DFT results

* θ-CuAl2: DFT (PBE) cell length a 6.055 Å, lattice parameter c 4.885 Å; vs observed: a = 6.064, c = 4.874 Å (C16, Kossel technique)
* CuPt-ordered GaInP2: PET-OMat-S (machine-learned potential) volume 23.6 Å^3/atom